Relaxed structures from a DFT study of As on Ga's site near the interface of HfO2 on GaAs(110)

They can include metastable forms and reference structures, such as a clean host or a free molecule. Learned potentials proposed many of the starting structures, and made any amorphous part.

A periodic cell (As49Ga47H4Hf39O78, charge -3, net moment 1 μB), relaxed in r2SCAN:
217
Lattice="11.3358 0 0 0 12.0234 0 -0.0142 0.5917 27.5038" pbc="T T T"
As 7.08 0.139 0.055
Ga 8.196 2.299 0.139
As 3.07 11.982 0.055
As 0.767 0.158 0.161
As 6.895 4.402 0.318
As 1.394 3.931 0.503
Ga 8.727 10.366 0.476
Ga 3.309 2.366 0.606
As 1.37 8.176 0.642
As 7.332 8.347 0.639
Ga 8.494 6.176 0.651
Ga 2.489 6.059 0.792
As 4.203 10.474 2.135
Ga 5.919 0.224 2.291
As 9.761 2.279 2.254
Ga 11.272 0.341 2.404
As 4.292 6.321 2.443
Ga 5.594 8.415 2.388
Ga 11.325 4.136 2.463
Ga 5.764 4.385 2.504
As 4.555 2.295 2.637
As 9.98 6.209 2.561
Ga 0.004 8.248 2.569
As 9.99 10.284 2.556
Ga 2.902 10.344 4.249
As 1.463 0.319 4.34
As 7.159 0.229 4.415
Ga 8.515 2.266 4.361
As 1.492 4.251 4.416
As 7.066 8.289 4.418
Ga 2.951 2.27 4.469
As 7.151 4.297 4.502
Ga 2.894 6.29 4.456
Ga 8.527 6.29 4.51
As 1.5 8.305 4.493
Ga 8.534 10.25 4.502
As 4.266 10.269 6.345
Ga 5.72 0.22 6.386
Ga 0.064 0.259 6.366
As 9.969 2.257 6.357
Ga 0.067 4.254 6.401
Ga 5.698 8.272 6.433
As 4.315 2.23 6.493
Ga 5.705 4.252 6.469
As 4.294 6.254 6.481
As 9.999 6.283 6.467
Ga 0.101 8.276 6.504
As 9.998 10.257 6.476
As 1.456 0.221 8.386
As 7.159 0.202 8.374
Ga 8.555 2.231 8.372
As 1.491 4.233 8.394
As 7.133 8.248 8.433
Ga 2.892 10.257 8.395
Ga 2.887 2.208 8.473
As 7.138 4.235 8.453
Ga 2.909 6.233 8.506
Ga 8.562 6.243 8.452
As 1.496 8.232 8.513
Ga 8.594 10.227 8.492
As 10.01 2.218 10.345
Ga 0.093 4.22 10.379
Ga 5.706 8.246 10.431
As 4.267 10.23 10.422
Ga 0.083 12.226 10.428
Ga 5.738 12.213 10.361
As 4.303 2.182 10.47
Ga 5.701 4.195 10.456
As 4.313 6.221 10.528
As 9.961 6.2 10.461
Ga 0.085 8.175 10.532
As 10.024 10.192 10.507
As 7.317 12.195 12.248
Ga 8.61 2.255 12.342
As 1.56 4.171 12.332
Ga 8.415 6.211 12.383
As 7.063 8.239 12.447
Ga 2.78 10.219 12.428
Ga 2.943 2.113 12.537
As 7.095 4.165 12.459
Ga 8.622 10.134 12.536
As 1.418 12.224 12.463
Ga 2.993 6.152 12.65
As 1.48 8.121 12.572
Ga 5.684 12.096 13.958
As 10.212 2.178 14.227
Ga 0.013 4.41 14.17
As 9.702 6.18 14.427
Ga 11.176 8.164 14.433
As 4.153 10.223 14.386
Ga 5.696 4.14 14.515
Ga 5.658 8.248 14.491
As 4.328 2.051 14.561
As 4.322 6.177 14.746
As 9.884 10.203 14.674
Ga 0.194 12.074 14.725
H 9.198 2.267 15.358
O 1.188 5.056 15.418
O 6.481 11.652 15.612
H 6.607 8.476 15.709
O 7 4.098 15.953
O 0.383 7.989 16.34
Hf 4.308 11.898 16.632
O 11.245 0.754 16.722
Hf 8.305 5.588 16.744
Hf 1.521 6.226 16.861
O 8.634 7.881 17.22
O 9.005 3.791 17.335
Hf 10.209 9.059 17.336
O 6.499 6.277 17.419
Hf 7.183 11.59 17.42
O 3.032 1.173 17.482
O 5.807 1.175 17.466
O 2.704 10.727 17.524
Hf 6.892 2.844 17.626
O 3.187 7.467 17.646
O 2.854 4.896 17.742
O 8.475 1.292 17.775
Hf 10.344 2.305 17.752
O 5.327 10.494 17.793
O 8.94 10.644 17.828
O 5.058 3.753 17.853
O 0.163 5.476 18.035
Hf 4.607 5.922 18.021
Hf 1.243 12.176 18.113
O 1.063 2.44 18.292
Hf 3.175 2.989 18.422
Hf 3.654 9.267 18.53
O 8.679 5.936 18.748
O 0.03 10.395 18.693
Hf 7.376 7.549 18.937
O 10.614 7.907 19.055
O 5.244 7.742 19.218
O 10.781 0.918 19.266
O 7.199 11.762 19.514
Hf 9.273 11.672 19.637
O 7.13 3.198 19.662
O 10.403 3.452 19.737
Hf 10.508 5.903 19.657
O 2.113 9.047 19.895
O 7.66 9.256 19.876
O 1.906 0.617 20.045
O 4.94 5.201 19.96
O 4.292 2.094 20.058
O 2.232 3.729 20.089
O 4.149 10.36 20.272
Hf 0.129 9.118 20.393
Hf 0.709 2.372 20.504
Hf 6.241 10.437 20.681
O 7.208 6.798 20.828
O 8.866 1.231 21.009
Hf 5.493 3.403 20.95
Hf 8.739 3.375 20.961
O 0.624 6.342 21.052
O 10.093 10.557 21.098
O 9.357 5.272 21.228
Hf 3.454 0.481 21.319
Hf 5.22 6.742 21.292
O 3.248 7.012 21.368
Hf 2.226 5.143 21.578
O 5.413 12.106 21.6
O 10.003 7.991 21.695
Hf 3.095 9.123 21.829
O 5.284 8.776 21.858
O 0.135 1.235 22.136
O 7.19 4.321 22.13
O 0.894 3.634 22.175
O 4.093 4.272 22.212
O 1.1 8.875 22.257
O 7.518 10.834 22.318
O 2.903 1.818 22.633
Hf 8.131 6.248 22.595
O 5.922 2.309 22.697
O 3.099 10.999 22.723
Hf 9.145 9.512 22.76
Hf 9.627 0.865 22.892
O 9.296 2.976 22.876
Hf 0.167 7.204 23.102
O 5.851 6.452 23.195
O 7.677 8.236 23.336
O 1.746 5.841 23.394
Hf 6.241 12.252 23.398
O 9.959 5.988 23.606
Hf 0.924 2.345 23.829
O 3.542 8.441 23.814
O 9.939 11.094 23.796
Hf 4.208 3.043 23.944
Hf 5.689 8.612 23.946
Hf 7.567 3.168 24.019
O 7.878 1.123 24.071
O 10.232 8.551 24.201
O 5.527 10.584 24.25
O 7.783 5.306 24.502
O 4.684 1.016 24.55
O 10.648 1.391 24.63
O 1.627 12.417 24.641
O 3.981 5.034 24.719
Hf 3.428 11.519 24.808
O 2.443 3.146 24.909
O 0.17 4.159 24.94
O 5.897 3.52 25.025
Hf 5.785 5.655 25.22
O 0.802 7.144 25.187
Hf 2.028 5.211 25.316
O 0.97 9.805 25.278
Hf 9.803 5.055 25.377
Hf 11.245 11.55 25.361
O 5.723 7.58 25.6
Hf 2.568 8.499 25.644
O 8.787 3.362 25.807
O 3.679 10.018 26.037
Hf 10.752 8.478 26.135
O 3.087 6.694 26.424
O 9.713 6.721 26.593
O 9.947 10.316 26.569
H 6.478 8.927 26.905
H 4.243 3.479 26.976

A periodic cell (As49Ga47H4Hf39O78, charge -2), relaxed in r2SCAN:
217
Lattice="11.3358 0 0 0 12.0234 0 -0.0142 0.5917 27.5038" pbc="T T T"
Ga 8.096 2.28 0.07
As 7.098 8.381 0.229
As 6.888 4.443 0.274
As 1.235 0.186 0.388
Ga 2.778 2.183 0.435
As 2.854 10.294 0.38
As 1.36 4.228 0.457
Ga 8.662 10.202 0.48
Ga 2.747 6.226 0.687
Ga 8.349 6.381 0.689
As 1.371 8.298 0.671
Ga 5.796 0.22 2.131
As 9.785 2.256 2.165
Ga 5.82 8.32 2.295
Ga 11.317 0.323 2.447
As 4.302 2.197 2.376
Ga 11.279 4.184 2.412
Ga 5.652 4.265 2.385
As 4.264 10.274 2.414
As 4.357 6.327 2.473
As 9.95 6.253 2.519
As 9.954 10.333 2.542
Ga 11.279 8.314 2.649
As 7.063 0.224 4.3
Ga 8.499 2.229 4.272
As 1.423 0.286 4.45
Ga 2.919 2.229 4.412
As 1.455 4.222 4.372
As 7.087 4.237 4.398
Ga 2.876 6.248 4.437
As 7.082 8.278 4.43
Ga 2.823 10.294 4.433
Ga 8.486 6.259 4.475
As 1.459 8.252 4.539
Ga 8.494 10.276 4.484
Ga 5.693 0.23 6.341
As 9.916 2.237 6.323
As 4.281 2.23 6.45
Ga 0.034 4.228 6.372
Ga 5.699 4.233 6.428
Ga 5.684 8.256 6.431
As 4.258 10.261 6.425
Ga 0.016 0.25 6.469
As 4.28 6.238 6.46
As 9.933 6.232 6.456
Ga 0.012 8.243 6.519
As 9.944 10.257 6.478
As 7.116 0.204 8.348
Ga 8.519 2.227 8.35
As 1.461 4.229 8.368
As 7.097 8.245 8.448
Ga 2.843 10.254 8.446
As 1.415 0.224 8.499
Ga 2.857 2.209 8.458
As 7.092 4.223 8.45
Ga 2.877 6.231 8.48
Ga 8.518 6.229 8.461
As 1.45 8.224 8.505
Ga 8.55 10.23 8.496
As 9.984 2.231 10.329
Ga 5.683 12.22 10.338
Ga 0.075 4.226 10.364
Ga 5.659 8.26 10.442
As 4.242 2.183 10.48
Ga 5.638 4.205 10.452
As 4.263 6.237 10.514
As 9.941 6.201 10.457
Ga 0.066 8.175 10.54
As 4.207 10.245 10.468
As 10 10.19 10.514
Ga 0.034 12.236 10.563
As 7.288 12.208 12.199
Ga 8.521 2.293 12.264
As 1.527 4.187 12.331
Ga 8.396 6.22 12.374
As 7.036 8.24 12.442
As 7.036 4.2 12.452
Ga 8.575 10.142 12.513
Ga 2.758 10.235 12.514
Ga 2.914 2.141 12.594
As 1.454 8.14 12.59
Ga 2.973 6.163 12.655
As 1.361 12.244 12.671
Ga 5.728 12.124 13.971
As 10.032 2.34 14.219
Ga 0 4.502 14.167
As 9.659 6.225 14.436
As 4.207 10.243 14.403
Ga 5.661 8.236 14.504
Ga 11.162 8.184 14.451
As 4.346 2.063 14.576
Ga 5.691 4.158 14.554
As 4.298 6.187 14.746
As 9.771 10.19 14.709
Ga 11.111 12.22 14.697
H 8.974 2.445 15.294
O 1.212 5.095 15.393
O 6.606 11.728 15.582
H 6.648 8.431 15.691
O 6.999 4.101 15.988
O 0.398 7.994 16.318
O 0.062 0.653 16.568
Hf 4.367 11.917 16.645
Hf 8.314 5.58 16.784
Hf 1.573 6.251 16.848
O 8.642 7.906 17.242
O 9.049 3.775 17.346
Hf 10.265 9.07 17.382
Hf 7.259 11.581 17.41
O 5.819 1.147 17.493
O 3.05 1.164 17.495
O 6.514 6.271 17.476
O 2.799 10.733 17.513
O 5.415 10.429 17.628
O 8.46 1.293 17.688
Hf 6.883 2.832 17.663
O 3.255 7.488 17.658
Hf 10.333 2.236 17.775
O 2.853 4.896 17.768
O 5.037 3.743 17.876
O 0.198 5.498 17.999
O 9.004 10.644 17.988
Hf 4.624 5.905 18.076
Hf 1.275 12.102 18.132
O 1.023 2.354 18.282
Hf 3.151 2.973 18.436
Hf 3.813 9.302 18.516
O 0.279 10.23 18.562
O 8.708 5.937 18.758
Hf 7.433 7.603 18.949
O 10.599 7.883 19.057
O 10.74 0.756 19.216
O 5.297 7.787 19.238
O 7.097 11.79 19.509
Hf 10.543 5.864 19.631
O 7.115 3.21 19.674
O 10.398 3.386 19.692
Hf 9.161 11.596 19.88
O 4.904 5.223 20.016
O 2.343 9.091 19.953
O 7.688 9.279 20.008
O 1.947 0.62 20.067
O 4.371 2.052 20.064
O 2.201 3.641 20.107
O 4.423 10.687 20.113
Hf 0.285 9.022 20.345
Hf 0.66 2.261 20.546
O 7.239 6.732 20.768
Hf 6.36 10.546 20.881
O 8.896 1.338 20.954
Hf 5.465 3.438 21.045
Hf 8.738 3.384 20.952
O 0.669 6.404 20.959
O 10.369 10.437 21.018
Hf 3.679 12.413 21.125
O 9.446 5.249 21.266
Hf 5.27 6.828 21.26
O 3.277 6.939 21.372
Hf 2.203 5.109 21.563
O 10.049 7.974 21.73
O 5.285 8.866 21.858
Hf 3.092 8.991 21.916
O 8.138 11.155 21.915
O 0.799 3.646 22.122
O 7.172 4.307 22.094
O 11.278 1.311 22.23
O 3.942 4.173 22.244
O 1.134 8.796 22.273
O 5.445 11.768 22.318
O 2.802 10.941 22.362
Hf 8.15 6.237 22.562
O 3.107 1.445 22.724
O 5.763 2.384 22.747
Hf 9.203 9.542 22.733
Hf 9.373 0.797 22.922
O 9.232 2.963 22.94
Hf 0.127 7.236 23.121
O 7.736 8.182 23.107
O 5.841 6.476 23.154
O 1.616 5.85 23.361
O 9.885 6.095 23.727
O 3.586 8.265 23.788
O 10.129 11.116 23.751
Hf 0.428 2.63 23.898
Hf 4.088 2.976 24.016
Hf 7.397 3.141 23.963
Hf 5.822 8.716 23.973
O 7.658 1.105 24.077
Hf 2.923 11.824 24.166
O 10.294 8.668 24.255
O 7.053 10.266 24.331
Hf 6.044 11.945 24.251
O 7.687 5.295 24.452
O 2.176 3.354 24.62
O 1.367 0.896 24.689
O 4.445 10.398 24.735
O 10.312 1.394 24.78
O 3.899 5.033 24.763
O 4.409 1.024 24.86
O 5.798 3.536 25.071
O 11.282 4.321 25.068
O 1.56 10.377 25.133
Hf 5.706 5.694 25.156
O 0.939 7.436 25.184
Hf 1.977 5.372 25.277
Hf 11.203 11.714 25.371
Hf 9.544 5.137 25.47
O 5.752 7.609 25.551
Hf 2.936 8.793 25.592
O 8.643 3.358 25.794
Hf 10.769 8.458 26.136
O 3.13 6.842 26.335
O 9.677 6.848 26.627
O 10.145 10.374 26.604
H 3.727 2.806 26.708
H 4.047 9.041 27.07
As 7.054 0.652 27.47

A periodic cell (As49Ga47H4Hf39O78, charge -3, net moment 1 μB), relaxed in r2SCAN:
217
Lattice="11.3358 0 0 0 12.0234 0 -0.0142 0.5917 27.5038" pbc="T T T"
Ga 8.08 2.276 0.072
As 7.13 8.371 0.237
As 6.818 4.409 0.295
As 3.097 10.566 0.294
As 1.281 0.193 0.362
Ga 2.784 2.163 0.423
As 1.346 4.149 0.443
Ga 8.695 10.203 0.464
As 1.244 8.209 0.553
Ga 2.583 6.214 0.672
Ga 8.277 6.319 0.737
Ga 5.821 0.224 2.153
As 9.792 2.236 2.158
Ga 5.77 8.324 2.249
Ga 0.003 0.297 2.418
As 4.29 2.176 2.382
Ga 11.269 4.178 2.402
Ga 5.584 4.264 2.389
As 4.288 6.329 2.413
As 4.287 10.32 2.397
As 9.927 6.233 2.534
As 9.964 10.318 2.539
Ga 11.286 8.29 2.567
As 7.088 0.232 4.315
Ga 8.506 2.236 4.265
As 1.416 0.28 4.445
Ga 2.909 2.222 4.408
As 1.452 4.221 4.364
As 7.061 4.23 4.387
Ga 2.869 6.256 4.413
As 7.059 8.268 4.397
Ga 2.816 10.289 4.397
Ga 8.464 6.245 4.473
As 1.442 8.251 4.496
Ga 8.489 10.26 4.464
Ga 5.693 0.226 6.333
As 9.917 2.244 6.321
As 4.275 2.223 6.448
Ga 0.035 4.233 6.362
Ga 5.691 4.228 6.42
As 4.275 6.237 6.444
Ga 5.682 8.254 6.408
As 4.252 10.258 6.402
Ga 0.006 0.246 6.454
As 9.925 6.232 6.451
Ga 0.012 8.241 6.487
As 9.936 10.25 6.467
As 7.113 0.203 8.346
Ga 8.517 2.228 8.343
As 1.462 4.231 8.361
As 7.088 4.225 8.445
As 7.093 8.245 8.434
Ga 2.844 10.253 8.427
As 1.41 0.222 8.49
Ga 2.854 2.206 8.452
Ga 2.879 6.234 8.466
Ga 8.517 6.231 8.454
As 1.447 8.224 8.485
Ga 8.549 10.228 8.485
As 9.983 2.233 10.326
Ga 5.685 12.222 10.336
Ga 0.076 4.228 10.355
Ga 5.639 4.207 10.447
Ga 5.66 8.262 10.429
As 4.241 2.184 10.477
As 4.262 6.24 10.507
As 9.941 6.204 10.452
Ga 0.068 8.179 10.526
As 4.206 10.247 10.456
As 9.998 10.192 10.507
Ga 0.036 12.237 10.556
As 7.287 12.213 12.203
Ga 8.527 2.297 12.265
As 1.529 4.191 12.322
Ga 8.399 6.224 12.37
As 7.038 8.246 12.43
As 7.036 4.204 12.451
Ga 8.579 10.147 12.509
Ga 2.763 10.238 12.508
Ga 2.918 2.144 12.592
Ga 2.975 6.169 12.65
As 1.453 8.145 12.582
As 1.363 12.247 12.667
Ga 5.732 12.133 13.98
As 10.043 2.345 14.221
Ga 0.007 4.513 14.161
As 9.659 6.229 14.434
Ga 11.162 8.189 14.448
As 4.21 10.249 14.399
Ga 5.667 8.244 14.494
As 4.343 2.07 14.581
Ga 5.689 4.165 14.555
As 4.301 6.199 14.741
As 9.771 10.195 14.706
Ga 11.118 12.22 14.699
H 8.985 2.455 15.294
O 1.234 5.124 15.362
O 6.608 11.736 15.59
H 6.663 8.435 15.673
O 6.994 4.106 15.988
O 0.402 8.001 16.31
O 0.077 0.64 16.566
Hf 4.38 11.903 16.661
Hf 8.308 5.585 16.782
Hf 1.572 6.254 16.845
O 8.641 7.921 17.234
O 9.044 3.777 17.346
Hf 10.278 9.071 17.392
Hf 7.271 11.582 17.421
O 5.823 1.145 17.506
O 3.06 1.156 17.504
O 6.504 6.286 17.471
O 2.81 10.725 17.525
O 5.431 10.419 17.624
O 8.465 1.299 17.663
Hf 6.886 2.833 17.666
O 3.237 7.493 17.692
Hf 10.337 2.235 17.777
O 2.851 4.894 17.755
O 5.039 3.752 17.881
O 0.172 5.48 17.949
O 9.019 10.643 17.991
Hf 4.616 5.914 18.079
Hf 1.283 12.093 18.14
O 1.029 2.351 18.277
Hf 3.156 2.971 18.438
Hf 3.811 9.313 18.571
O 0.301 10.206 18.571
O 8.702 5.951 18.741
Hf 7.433 7.621 18.939
O 10.596 7.871 19.052
O 10.75 0.742 19.208
O 5.297 7.809 19.238
O 7.132 11.798 19.513
Hf 10.545 5.844 19.606
O 7.116 3.208 19.673
O 10.402 3.371 19.679
Hf 9.185 11.571 19.898
O 4.882 5.252 20.019
O 2.373 9.125 20.024
O 7.678 9.286 20.015
O 1.957 0.625 20.07
O 4.374 2.07 20.066
O 2.205 3.648 20.102
O 4.479 10.776 20.068
Hf 0.31 8.967 20.36
Hf 0.669 2.264 20.545
O 7.228 6.732 20.747
O 0.695 6.417 20.884
Hf 6.362 10.574 20.895
O 8.924 1.326 20.952
Hf 8.741 3.366 20.951
Hf 5.459 3.463 21.046
O 10.38 10.375 21.014
Hf 3.691 12.421 21.128
O 9.443 5.232 21.22
Hf 5.264 6.872 21.254
O 3.279 6.95 21.43
Hf 2.195 5.122 21.567
O 10.007 7.921 21.766
O 5.258 8.898 21.868
O 8.171 11.158 21.911
O 0.8 3.654 22.117
O 7.18 4.317 22.079
Hf 3.038 8.945 22.073
O 11.291 1.307 22.217
O 3.942 4.194 22.255
O 1.081 8.766 22.319
O 5.469 11.781 22.347
O 2.853 10.938 22.377
Hf 8.147 6.232 22.531
O 3.117 1.465 22.722
O 5.771 2.408 22.733
Hf 9.2 9.526 22.752
Hf 9.392 0.788 22.934
O 9.232 2.957 22.936
O 7.727 8.159 23.117
O 5.82 6.5 23.151
Hf 0.068 7.207 23.201
O 1.627 5.88 23.359
O 9.859 5.999 23.66
O 10.18 11.098 23.721
Hf 0.453 2.605 23.896
O 3.587 8.361 23.905
Hf 4.09 3.003 24.024
Hf 7.394 3.151 23.95
Hf 5.836 8.722 23.974
O 7.678 1.117 24.08
Hf 2.969 11.853 24.174
O 10.284 8.669 24.285
O 7.116 10.259 24.291
Hf 6.084 11.941 24.289
O 7.677 5.298 24.441
O 2.187 3.366 24.608
O 1.397 0.892 24.679
O 4.452 1.058 24.845
O 10.345 1.35 24.779
O 3.892 5.068 24.831
O 4.551 10.444 24.817
O 5.8 3.557 25.061
O 11.279 4.251 25.05
O 1.676 10.413 25.146
Hf 5.708 5.708 25.156
Hf 1.927 5.389 25.296
O 0.558 7.075 25.277
Hf 9.557 5.104 25.441
Hf 11.252 11.652 25.357
O 5.685 7.632 25.567
O 8.631 3.357 25.794
Hf 3.143 8.977 25.83
Hf 10.62 8.347 26.216
O 2.99 6.981 26.299
O 10.129 10.375 26.586
H 3.753 2.801 26.713
O 9.49 6.751 26.656
H 4.276 9.124 27.281
As 7.061 0.64 27.471

A periodic cell (As49Ga47H4Hf39O78, charge -2), relaxed in r2SCAN:
217
Lattice="11.3358 0 0 0 12.0234 0 -0.0142 0.5917 27.5038" pbc="T T T"
As 7.072 0.135 0.054
Ga 8.194 2.291 0.139
As 3.068 11.971 0.059
As 0.761 0.15 0.174
As 6.89 4.392 0.316
As 1.374 3.925 0.493
Ga 8.722 10.359 0.47
Ga 3.292 2.361 0.603
Ga 8.483 6.174 0.639
As 1.372 8.168 0.639
As 7.318 8.347 0.636
Ga 2.484 6.046 0.785
As 4.184 10.485 2.143
Ga 5.904 0.232 2.289
As 9.751 2.277 2.258
Ga 11.259 0.339 2.423
As 4.279 6.322 2.443
Ga 5.575 8.421 2.383
Ga 11.308 4.141 2.458
Ga 5.746 4.384 2.501
As 4.53 2.297 2.641
As 9.961 6.213 2.557
Ga 11.329 8.246 2.562
As 9.978 10.282 2.557
Ga 2.874 10.356 4.258
As 7.137 0.239 4.418
As 1.436 0.327 4.383
Ga 8.495 2.273 4.358
As 1.47 4.262 4.416
As 7.04 8.302 4.422
Ga 2.926 2.279 4.477
As 7.13 4.302 4.504
Ga 2.876 6.299 4.453
Ga 8.5 6.301 4.503
As 1.479 8.312 4.494
Ga 8.513 10.261 4.498
Ga 5.692 0.234 6.385
Ga 0.033 0.276 6.42
As 9.944 2.275 6.363
Ga 0.039 4.274 6.396
Ga 5.67 8.292 6.436
As 4.235 10.288 6.359
As 4.286 2.242 6.508
Ga 5.679 4.264 6.469
As 4.274 6.269 6.482
As 9.965 6.299 6.467
Ga 0.07 8.29 6.498
As 9.97 10.272 6.483
As 7.123 0.222 8.383
Ga 8.523 2.248 8.364
As 1.467 4.256 8.391
Ga 8.523 6.265 8.449
As 7.097 8.277 8.447
Ga 2.856 10.281 8.409
As 1.418 0.243 8.476
Ga 2.856 2.229 8.489
As 7.104 4.251 8.464
Ga 2.879 6.259 8.496
As 1.467 8.254 8.509
Ga 8.562 10.252 8.489
As 9.982 2.248 10.344
Ga 0.069 4.248 10.368
Ga 5.664 8.285 10.442
Ga 5.692 12.237 10.363
Ga 0.035 0.229 10.535
As 4.252 2.202 10.501
Ga 5.647 4.225 10.453
As 9.936 6.225 10.452
As 4.276 6.256 10.524
Ga 0.063 8.193 10.524
As 10 10.209 10.512
As 4.21 10.267 10.452
As 7.277 12.217 12.245
Ga 8.512 2.303 12.268
As 1.534 4.201 12.328
As 7.043 4.219 12.449
Ga 8.396 6.245 12.365
As 7.033 8.263 12.453
Ga 2.739 10.237 12.48
Ga 8.582 10.154 12.508
Ga 2.923 2.16 12.599
As 1.457 8.139 12.57
As 1.37 12.261 12.64
Ga 2.984 6.174 12.653
Ga 5.659 12.123 13.967
Ga -0.001 4.505 14.148
As 10.038 2.343 14.212
As 9.674 6.241 14.418
Ga 11.184 8.193 14.431
As 4.148 10.238 14.401
Ga 5.697 4.166 14.531
Ga 5.651 8.262 14.508
As 4.328 2.085 14.599
Ga 11.132 12.222 14.648
As 9.796 10.191 14.689
As 4.309 6.196 14.751
H 8.987 2.427 15.296
O 1.188 5.067 15.407
O 6.461 11.645 15.617
H 6.602 8.493 15.723
O 7.027 4.106 15.949
O 0.401 8.001 16.322
O 0.085 0.682 16.525
Hf 8.328 5.598 16.749
Hf 4.368 11.871 16.663
Hf 1.551 6.226 16.856
O 8.656 7.866 17.217
O 9.067 3.796 17.314
O 6.517 6.273 17.415
Hf 10.242 9.034 17.359
Hf 7.248 11.597 17.399
O 3.069 1.139 17.486
O 5.842 1.165 17.482
O 2.731 10.698 17.506
O 8.509 1.295 17.635
Hf 6.915 2.839 17.611
Hf 10.381 2.297 17.678
O 2.877 4.882 17.717
O 3.207 7.452 17.652
O 5.076 3.742 17.837
O 5.368 10.482 17.82
O 8.995 10.642 17.819
O 0.192 5.477 18.024
Hf 4.63 5.908 18.02
Hf 1.284 12.137 18.09
O 1.072 2.406 18.224
Hf 3.197 2.972 18.4
Hf 3.683 9.244 18.54
O 8.695 5.924 18.747
O 0.077 10.356 18.689
Hf 7.397 7.546 18.94
O 10.782 0.869 19.134
O 10.625 7.886 19.055
O 5.269 7.744 19.213
O 7.25 11.764 19.484
O 7.157 3.169 19.642
Hf 10.53 5.882 19.647
O 10.414 3.405 19.684
Hf 9.311 11.624 19.656
O 4.971 5.194 19.948
O 2.146 9.02 19.898
O 7.704 9.262 19.859
O 1.915 0.608 20.019
O 4.303 2.088 20.041
O 2.228 3.712 20.051
O 4.164 10.357 20.269
Hf 0.167 9.076 20.403
Hf 0.717 2.352 20.476
Hf 6.263 10.438 20.652
O 7.236 6.793 20.822
Hf 5.515 3.388 20.939
Hf 8.763 3.351 20.944
O 8.929 1.206 20.976
O 0.649 6.343 21.029
O 10.148 10.525 21.104
O 9.393 5.239 21.216
Hf 3.47 0.466 21.303
Hf 5.244 6.732 21.292
O 3.274 6.993 21.363
Hf 2.242 5.127 21.56
O 5.436 12.1 21.574
O 10.023 7.966 21.695
O 5.312 8.769 21.845
Hf 3.123 9.109 21.837
O 0.153 1.218 22.108
O 0.902 3.614 22.138
O 7.213 4.307 22.108
O 4.105 4.253 22.189
O 1.128 8.851 22.261
O 7.549 10.83 22.284
O 2.917 1.804 22.614
Hf 8.156 6.228 22.588
O 5.94 2.298 22.68
O 3.121 10.992 22.716
Hf 9.167 9.491 22.759
Hf 9.647 0.844 22.886
O 9.308 2.95 22.857
Hf 0.184 7.183 23.106
O 5.874 6.435 23.186
O 7.698 8.22 23.329
O 1.758 5.813 23.377
Hf 6.256 12.237 23.382
O 9.977 5.965 23.601
Hf 0.942 2.331 23.808
O 3.565 8.426 23.81
O 9.953 11.077 23.797
Hf 4.224 3.03 23.93
Hf 5.711 8.597 23.942
Hf 7.586 3.153 24.012
O 7.893 1.105 24.055
O 10.254 8.533 24.196
O 5.556 10.57 24.236
O 4.701 1.003 24.533
O 7.801 5.288 24.492
O 10.667 1.377 24.61
O 1.641 12.406 24.637
O 3.996 5.022 24.703
Hf 3.441 11.512 24.804
O 2.459 3.131 24.89
O 0.186 4.14 24.921
O 5.912 3.502 25.011
Hf 5.8 5.637 25.217
O 0.819 7.125 25.18
Hf 2.044 5.196 25.307
O 0.983 9.794 25.277
Hf 9.822 5.037 25.378
Hf 11.259 11.537 25.366
O 5.744 7.563 25.592
Hf 2.582 8.488 25.645
O 8.8 3.347 25.802
O 3.698 10.007 26.027
Hf 10.761 8.465 26.136
O 3.099 6.679 26.42
O 9.715 6.712 26.587
O 9.952 10.3 26.565
H 6.459 8.943 26.905
H 4.23 3.483 26.977
